Cd2 Co3 N2 Ni3 in Pmmm / hybrid DFT (HSE06) / calculated band gap 0.00 eV